First-principles data

bare Cu(111) substrate, ordered monolayer of the sulfonic acid C6H6O3S (R-SO3H → RSO3* + ½ H2, R = phenyl), grafting density 5.21 molecules/nm², 2 per simulation cell; rev-vdW-DF2 (remark: not checked against measurements); energy of reaction per attached molecule starting from the unfunctionalised substrate and the gas (negative if downhill) -0.73 eV; area-normalised energy of reaction between the uncoated substrate and the vapour (negative when exothermic) -3.8 eV/nm²; substrate workfunction (WF) before SAM deposition 5.07 eV